Calculated properties

When a surface Cu atom (bonded to 9 Cu, and to Ru of the adsorbate; level with the adsorbate-free surface's top heavy atom) beside reacted tricarbonyl(1,3-cyclohexadiene)ruthenium (split into C8H8O2Ru (on Cu) and CO (on Cu)) on clean Cu(111) (θ = 1.14 nm⁻²) is calculated with r2SCAN+rVV10 (remark: other products may be lower), the shortest Cu–Cu bond is 2.45 angstrom, the longest Cu–Cu bond length is 2.59 angstrom and the Cu–Ru(ads) bond length is 2.59 angstrom.